{"compound": "the reaction SiH(CH3)3* → Si(CH3)3* + H* on Ir(111) precovered with 1.9 hfac per nm²", "system": "1.61 nm² cell, hfac: hexafluoroacetylacetonate", "method": "harmonic transition-state theory on r2SCAN+rVV10//rev-vdW-DF2", "remark": "the same calculation in rev-vdW-DF2 missed its lab check on clean surfaces' barriers; may be too fast, as any rise to the separated fragments isn't counted", "log10 of the forward rate coefficient in s⁻¹ at 200 °C": 12.4, "log10 of the forward rate coefficient in s⁻¹ at 300 °C": 12.3, "log10 of the forward rate coefficient in s⁻¹ at 400 °C": 12.3}
{"compound": "gaseous Ta(NtBu)(NMe2)3", "system": "name: (tert-butylimido)tris(dimethylamido)tantalum", "method": "binary-encounter-Bethe (BEB) theory on G0W0 levels//ωB97X-D3(BJ)", "remark": "not checked against measurements", "rate coefficient for ionization by electron impact (Maxwell–Boltzmann distribution, k_BT_e = 2 eV) [m³/s]": 1.9e-15, "rate coefficient for ionization by electron impact (Maxwell–Boltzmann distribution, k_BT_e = 3 eV) [m³/s]": 1.3e-14, "rate coefficient for ionization by electron impact (Maxwell–Boltzmann distribution, k_BT_e = 5 eV) [m³/s]": 7.1e-14, "rate coefficient for ionization by electron impact (Maxwell–Boltzmann distribution, k_BT_e = 10 eV) [m³/s]": 3.4e-13}
{"compound": "Cu", "space_group": "Fm-3m", "system": "cleavage through a sheet of Pd on Cu sites in the (100) plane, 3.92 Pd per nm² or 1 per 4 primitive cells of the plane, neutral cell, cut between atomic planes 1.79 Å apart", "method": "PBEsol on rescaled r2SCAN geometries", "remark": "the same calculation in r2SCAN missed its lab check", "E_seg per Pd atom (bulk → relaxed cleavage surface, negative values weaken cohesion) [eV]": -0.03, "relative change in relaxed W_sep vs. the pure crystal [%]": -0.6}
{"compound": "hafnium orthosilicate", "space_group": "I41/amd, tetragonal", "system": "Co substituting for Hf, charge -3, spin 1, about C2v symmetry, nucleus: Hf with 8 O at 2.00 to 2.36 Å, 3.4 Å from the atom with the most spin, mean of 2 alike", "method": "DFT-HSE06", "∫(ρ↑ − ρ↓) dV over the atom's Voronoi cell [electrons]": -0.005, "d-orbital spin population in the atom's PAW sphere [electrons]": -0.005}
{"compound": "polar o-phase (Pca21) ZrO2 (001) film with 6 layers of metal ions and vacuum on both sides", "system": "polar axis ∥ c, per 1×2 cell of 53 Å²: 2 OH⁻ on the positive face, 2 H⁺ on the negative face, 1 Mg-for-Zr substitutions, 1 O vacancy, with Mg in the surface cation layer at the positive end of the polarization", "method": "r2SCAN on r2SCAN+rVV10 geometries", "remark": "the same calculation in r2SCAN+rVV10 missed its lab check; the doped film is only metastable; includes a lasting rearrangement of the host; the doped film is only metastable with the dopants in the middle; includes a rearrangement of a face with the dopants in the middle", "dopant segregation energy referenced to the mid-film site, negative when segregation is favored [eV per Mg]": -0.256}
{"compound": "platinum dialuminide", "space_group": "Fm-3m, cubic", "system": "C1 (fluorite) structure, fully relaxed tensile deformation in the [211] direction", "method": "DFT-r2SCAN", "strain energy at 1% tensile strain [meV/atom]": 0.7, "strain energy at 2.5% tensile strain [meV/atom]": 4.1, "strain energy at 5% tensile strain [meV/atom]": 15.8, "strain energy at 6.2% tensile strain [meV/atom]": 24.1}
{"compound": "In-Ga-Zn oxide (amorphous, 5:1:3 metal atomic ratio)", "system": "O atom (neighbours Ga at 1.92 Å (which has 4 O), Zn at 2.04 Å (4 O), Zn at 2.16 Å (5 O), In at 2.25 Å (5 O); 2.76 Å from the defect) at an O vacancy holding one H (charge +1; as H on metal; the missing O was bonded to 2 In and 2 Zn; nearest metals Zn at 1.8 Å, In at 2.2 Å, In at 2.2 Å, Zn at 2.9 Å and Zn at 3.5 Å)", "method": "LAK on r2SCAN geometries", "remark": "such values missed their lab check; a learned potential made the glass", "nuclear quadrupole coupling constant C_Q of ¹⁷O [MHz]": 2.52, "electric-field-gradient (EFG) asymmetry η": 0.49}
{"compound": "O_i in a-In-Ga-Zn-O (In:Ga:Zn = 2:1:2)", "system": "averaged over sites, EF = CBM, ½O2 reference", "method": "DFT-HSE06", "remark": "a learned potential made the glass; not checked against measurements, and a related check on crystals missed", "formation energy in charge state -2 [eV]": -0.66}
{"compound": "Ge(100)-(2×1), with one SH and one H on each dimer, and every SH on the same side of the row", "system": "band of the Ge-S stretch of SH bonded to Ge (2 modes per cell) at the reacting site before the step S-H* + HfCl4 → S-HfCl3* + HCl, 1.3 nm² cell", "method": "r2SCAN+rVV10", "mean internuclear distance r of the bonds taking part in the stretch [Å]": 2.252, "longitudinal Cartesian force constant between the bonded atoms [eV/Å²]": 9.9}
{"compound": "zinc sulphide", "space_group": "F-43m, cubic", "system": "S vacancy at the intrinsic (111) stacking fault, q = 0", "method": "DFT-r2SCAN", "remark": "not checked against measurements", "segregation energy at the site closest to the fault plane (negative = bound) [eV]": -0.001, "E_seg at the most stable site near the fault, negative for binding [eV]": -0.007}
{"compound": "the reaction AlH(CH3)2* → AlH(CH3)* + CH3* on Al-terminated RuAl(100) precovered with 13.0 F per nm²", "system": "1.07 nm² cell", "method": "rev-vdW-DF2", "remark": "this method missed its lab check on clean surfaces' barriers; the barrier may be too high, as the path starts above the reactants' lowest state; the saddle has no imaginary mode on a rigid slab; the surface itself rearranges; the layer rearranges into a higher form than its reference, and a lower one may exist; the saddle is mainly another motion than the bond's breaking; it binds differently on the clean surface", "transition-state energy relative to that on the clean surface, both referenced to the gas phase [eV]": 0.82}
{"compound": "ordered Mg0.75Cd0.25Te", "space_group": "P-43m, cubic", "system": "Re substituting for Mg, chemically ordered alloy", "method": "DD-RSH-CAM", "emission bandwidth at 300 K for electron capture by a center of charge +1 [eV]": 0.36}
{"compound": "HCHO adsorbed on Mo(110) precovered with 1.8 CH2CHCHCH2 per nm²", "system": "1.12 nm² cell", "method": "rev-vdW-DF2", "remark": "the layer has a lower arrangement that the search missed", "net charge of the adsorbed species by Bader analysis [e]": -1.01, "change in surface work function after adsorption [eV]": -0.08, "highest harmonic vibrational frequency of the adsorbate [cm-1]": 2917}
{"compound": "N substituting for O together with added H near the amorphous SiO2/amorphous InGaZnO4 interface (structural model 2)", "system": "3.5 Å deep in a-InGaZnO4, measured from interface 2", "method": "TASK", "remark": "one site in one model; a metastable level in HSE06; the glass itself may hold the carrier; the passivant doesn't stay bonded at the defect; includes a wider rearrangement of the stack; an unsure charge correction; its depth differs with its charge; the same calculation in HSE06 missed its lab check", "Et − Ev (+6/+5), a-InGaZnO4 [eV]": 0.41, "Et − Ev (+4/+3), a-InGaZnO4 [eV]": 0.69}
{"compound": "amorphous In-Zn oxide (In:Zn = 1:3)", "system": "O atom (bonded to 1 In and 3 Zn; 3.54 Å from the defect) at an O vacancy with one H 2.1 Å away (charge -1; as H on metal; the missing O was bonded to 2 In and 2 Zn; the metals nearest to the vacant site are Zn at 1.7 Å, In at 2.0 Å, Zn at 2.3 Å, In at 2.6 Å and Zn at 2.6 Å)", "method": "LAK on r2SCAN geometries", "remark": "such values missed their lab check; a learned potential made the glass; it may ionize in a larger cell; metals trap two of the electrons, and in HSE06 such forms are almost never as stable as charge +1", "nuclear quadrupole coupling constant C_Q of ¹⁷O [MHz]": -1.63}
{"compound": "dissociation of H from adsorbed BHOC(CF3)(CHC(CF3)(O)), leaving BOC(CF3)(CHC(CF3)(O))* with H* also adsorbed, at Rh(100)", "method": "rev-vdW-DF2", "remark": "not checked against measurements", "reaction energy relative to isolated adsorbed species, without coadsorbate interactions [eV]": -0.78}